Task: estimate the RPBE//r2SCAN+rVV10 result for a neutral S atom on Si's site in clean strained-Si (001) surface (2×1, +1.5% in-plane strain) (2.44 nm² slab cell) (remark: r2SCAN+rVV10 missed its lab check; includes a rearrangement of the surface; its electronic state is in doubt; may include the trapping of the dopant's carrier; the reference's carrier lies at the surface, so it depends on that one's depth).
Answer: ΔE$_{seg}$ (L9 → L2), <0 favourable -1.12 eV, E$_{seg}$, 9th → 3rd layer, between dimer rows (negative if favorable) -0.24 eV and ΔE$_{seg}$ (L9 → L4, sub-dimer-row site), <0 favourable -1.69 eV

Task: estimate the r2SCAN+rVV10 result for a neutral Ge atom on C's site in bare diamond(001) (2×1) surface (1.01 nm² slab cell) (remark: this method missed its lab check; its electronic state is in doubt).
Answer: ΔE$_{seg}$ (L9 → L2), <0 favourable -3.24 eV and E$_{seg}$, 9th → 3rd layer, between dimer rows (negative if favorable) -2.58 eV